1. normal Al–O bond near the Al2O3/In0.5Ga0.5As interface on the As-terminated (001) face, 1.0 Å into the amorphous Al2O3 from interface 1, the upper As-terminated (001) face of In0.5Ga0.5As against Al2O3, total charge 0, reaction: Al-O + NH3 → Al-NH2 + H-O: RPBE + transition-state theory with a kT/h prefactor (remark: one path at one site in one model; the bonds that change differ from those named; an end point may not be fully relaxed; not checked against measurements) decadic logarithm of the forward rate constant in 1/s, corrected for zero-point energy, at 125 °C -20.5, decadic logarithm of the forward rate constant in 1/s, corrected for zero-point energy, at 400 °C -6.6